The point defect Si(Sb) in Sn2Sb2Se5 (space group P-3m1) (1-in-8 replacement) was studied in DFT-HSE06 (remark: doubtful: it includes the strain energy of another functional's geometry), where its substitution energy equals 0.95 eV.
Within DFT-r2SCAN, Mn3PtNi4 (space group Cmmm) is found to have a net magnetic moment of 1.77 μB per atom.
an Y2NBi(100) slab (space group P4/nmm) (film thickness 6.8 Å) was studied in DFT-r2SCAN, where its density of states within about 0.2 eV of the Fermi level equals 0.156 states/eV per atom.
Within DFT-PBEsol, a SrPt3Si2(10-10) slab (space group P6_3/mmc) (film thickness 10.9 Å) is found to have a density of states within about 0.2 eV of the Fermi level of 0.532 states/eV per atom.
The (100) surface of PtPd8Zn2 (space group C2/m) (13.4 Å film) was studied in SevenNet-0 (machine-learned potential), where its surface energy equals 1.54 J/m².
Within DFT-PBEsol, Cu8Se (space group I4/mmm) is found to have a bulk modulus of 147 GPa.
Hf3PAs (space group Cmcm) was studied in PET-OMat-S (machine-learned potential) (remark: doubtful: it relaxed to a cell whose proportions differ from the given one's by over 8%), where its formation energy equals -0.82 eV per atom.
Within MACE-MPA-0 (machine-learned potential), the point defect In(Zn) (site 1 of 3) in Cd5Zn3Se6Te2 (space group R3m) (1-in-9 replacement) is found to have a substitution energy of 0.52 eV.
The point defect Rh(Sn) in rutile SnO2 (space group P4_2/mnm) (1-in-16 replacement) was studied in rSCAN, where its net spin moment of the cell equals 1 μB and its largest spin moment on one atom equals 0.669 μB.
Within DFT-r2SCAN, Ti2Si (space group P-62m) is found to have a formation energy of -0.72 eV per atom.
Within DFT-HSE06, Mg4ZnSTe3Se (space group P1) is found to have a volume of 28.8 Å³ per atom.
Within DFT-r2SCAN, the point defect Nb(Ca) in cubic CaSiO3 perovskite (space group Pm-3m) (1-in-8 replacement) is found to have a lattice constant a of 3.575 Å, a mean distance from the doped site to its 12 nearest neighbours of 2.542 Å and a change in volume per atom of 0.345 %.
NbMoW2 (space group Imm2) was studied in MACE-MPA-0 (machine-learned potential), where its transverse speed of sound in a polycrystal equals 2.909 km/s and its elastic Debye temperature equals 382.4 K.
Within DFT-r2SCAN, a neutral Mo vacancy in Na4MoN2O2 (space group P-1) (36-atom cell, from the pure elements) is found to have a formation energy of 6.34 eV.
Within optB86b-vdW, LaCo2BP (space group I4mm) is found to have a density of states within about 0.4 eV of the Fermi level of 0.631 states/eV per atom.
The (010) surface of Sc3Ir2Co (space group Cmmm) (6.7 Å film) was studied in DFT-PBEsol (remark: doubtful), where its net magnetic moment equals 0.00 μB per atom.
Within optPBE-vdW, the point defect Sn(Rh) in a sheet of RhSbS3 (1-in-8 replacement) (remark: doubtful: it includes the strain energy of another functional's geometry) is found to have a substitution energy of 0.36 eV.
Within DFT (LDA), the point defect Zn(Mg)× in MgLaCuZn (space group F-43m) (calculated in a cell of 32 atoms) is found to have a density of states within about 0.4 eV of the Fermi level of 0.564 states/eV per atom.
Within DFT-r2SCAN, the (010) surface of CuCdGaS3 (space group Cm) (7.7 Å film) is found to have an electron affinity of 3.81 eV.
Within PET-MAD-S 1.6 (machine-learned potential), the (010) surface of Ca4AuSnN2 (space group Amm2) (7.0 Å film) is found to have a surface energy of 1.03 J/m².
Within DFT-r2SCAN, V4AgAuS8 (space group Cm) is found to have a volume of 19.1 Å³ per atom.
Within DFT-PBEsol, a SrCaSi(110) slab (space group F-43m) (film thickness 10.4 Å) is found to have an electron affinity of 2.72 eV.
Within DFT-HSE06, Rb2InGaAs2O (space group Cm) (remark: doubtful) is found to have a hole mass (harmonic mean over directions) of 0.408 m_e.
a MgPdF6(10-10) slab (space group R-3) (film thickness 7.2 Å) was studied in DFT-PBEsol, where its surface energy equals 1.09 J/m².
Within DFT-r2SCAN, the point defect Sc(Ti) (site 1 of 3) in Ti5Sn2 (space group C2/m) (1-in-20 replacement) is found to have a lattice constant a of 9.782 Å, a lattice constant b of 3.831 Å, a lattice constant c of 6.881 Å, a mean distance from the doped site to its 12 nearest neighbours of 2.991 Å and a change in volume per atom of 1.172 %.
Within DFT-PBEsol, a Nb6Mo5Ge(001) slab (space group Immm) (film thickness 20.3 Å) is found to have a work function of 4.81 eV.
Within r²SCAN+D3(BJ), the point defect V(Ti)× in BaTiN2 (space group P4/nmm) (calculated in a cell of 32 atoms) is found to have a net spin moment of the cell of 4 μB and a largest spin moment on one atom of 0.979 μB.
Within HSEsol, a (100) surface slab of Rb2MgHF3 (thickness ≈ 10 Å, indexed as {100} in the underlying tetragonal cell, K substituted for the outermost Rb) is found to have an electron affinity of 0.68 eV.
The (100) surface of MgCd4S5 (space group I-4m2) (8.2 Å film) was studied in mBEEF, where its electron affinity equals 4.00 eV.
SrAg2Zn (space group R3m) was studied in DFT-r2SCAN, where its density of states within about 0.2 eV of the Fermi level equals 0.414 states/eV per atom and its mean Fermi velocity equals 7.907 10⁵ m/s.
The point defect Rh(Al)× in Ca2Rh3Al (space group R-3m) (calculated in a cell of 24 atoms) was studied in DFT-PBEsol, where its density of states within about 0.4 eV of the Fermi level equals 0.715 states/eV per atom.
Ba4Li3AgHf2S10 (space group P1) was studied in DFT-HSE06 (remark: doubtful: it includes the strain energy of another functional's geometry), where its energy of mixing from Ba2Li2HfS5 and Ba2Ag2HfS5 in the C2/m structure equals -0.386 meV/atom.